{"formula": "Cs2TiCl6", "sg": "Fm-3m, No. 225", "xc": "r2SCAN+rVV10", "vibrational free energy (50 K) [meV/atom]": 27, "vibrational free energy (100 K) [meV/atom]": 21, "vibrational free energy (200 K) [meV/atom]": -4, "vibrational free energy (298 K) [meV/atom]": -39, "vibrational free energy (600 K) [meV/atom]": -191, "vibrational free energy (1000 K) [meV/atom]": -452}
{"formula": "LaAgSnTe3", "sg": "P2_1/m, No. 11", "case": "p-type carriers", "xc": "HSE06 + SOC", "Seebeck coefficient at 600 K (doping 1e+18 per cm³) [μV/K]": 478, "Seebeck coefficient at 600 K (doping 1e+19 per cm³) [μV/K]": 284, "Seebeck coefficient at 600 K (doping 1e+20 per cm³) [μV/K]": 120, "Seebeck coefficient at 600 K (doping 1e+21 per cm³) [μV/K]": 39}